{"formula": "gas-phase reaction SiCl → Si + Cl", "xc": "a collision-limit estimate on CCSD(T)//PBE0-D3(BJ)", "remark": "not checked against measurements", "log10 of an upper bound on the high-pressure rate constant in s⁻¹ at 200 °C": -30.7, "log10 of an upper bound on the high-pressure rate constant in s⁻¹ at 300 °C": -22.7, "log10 of an upper bound on the high-pressure rate constant in s⁻¹ at 400 °C": -17.1}
{"formula": "gas-phase reaction Zr(OMe)4(NMe3) → Zr(OMe)4 + NMe3", "xc": "a collision-limit estimate on ωB97M-V//PBE0-D3(BJ)", "remark": "not checked against measurements", "log10 of an upper bound on the high-pressure rate constant in s⁻¹ at 200 °C": 9.2, "log10 of an upper bound on the high-pressure rate constant in s⁻¹ at 300 °C": 10.5, "log10 of an upper bound on the high-pressure rate constant in s⁻¹ at 400 °C": 11.5}
{"formula": "the gas-phase reaction GaH2(NEt2) → GaH(NEt2) + H", "xc": "a collision-limit estimate on CCSD(T)//PBE0-D3(BJ)", "remark": "not checked against measurements", "log10 of an upper bound on the high-pressure rate constant in s⁻¹ at 200 °C": -21.3, "log10 of an upper bound on the high-pressure rate constant in s⁻¹ at 300 °C": -14.6, "log10 of an upper bound on the high-pressure rate constant in s⁻¹ at 400 °C": -9.9}
{"formula": "the gas-phase reaction RhH(PF3)4 → Rh(PF3)4 + H", "xc": "a collision-limit estimate on ωB97M-V//PBE0-D3(BJ)", "remark": "not checked against measurements", "log10 of an upper bound on the high-pressure rate constant in s⁻¹ at 200 °C": -17.3, "log10 of an upper bound on the high-pressure rate constant in s⁻¹ at 300 °C": -11.2, "log10 of an upper bound on the high-pressure rate constant in s⁻¹ at 400 °C": -6.8}